DFT results

Zr8SiC3 [No. 166], at 8 GPa by MGGAC -> density of states N(E) averaged over approximately E_F ± 0.4 eV 0.493 states/eV per atom